crystal	space group	system	method	remark	energy of the lowest plasmon for the best-conducting or the mean polarisation [eV]
HfWB₄	Immm	wavelength: 633, thickness: 10	PBEsol, for the best-conducting or the mean polarisation	above a zero of ε1 at 3.63 eV that is too damped to count	23.03
Heusler LiPd₂Ga	Fm-3m	-	r2SCAN, for the best-conducting or the mean polarisation	above a zero of ε1 at 4.61 eV that is too damped to count	16.73
Ni₂HgIn₉	P6/mmm	-	r2SCAN, for the best-conducting or the mean polarisation	-	11.90
NaCu2S2	R-3m	-	r2SCAN+rVV10, for the best-conducting or the mean polarisation	-	1.96
Au₂InGa₂	P6₃/mmc	-	r2SCAN, for the best-conducting or the mean polarisation	-	10.89
LiCaMg	Imma	wavelength: 350, thickness: 10	PBEsol, for the best-conducting or the mean polarisation	-	8.99
LuMgPd	P-62m	-	r2SCAN, for the best-conducting or the mean polarisation	-	12.34
BaCu₂Sb₂	I4/mmm	-	r2SCAN, for the best-conducting or the mean polarisation	above a zero of ε1 at 0.62 eV that is too damped to count	12.49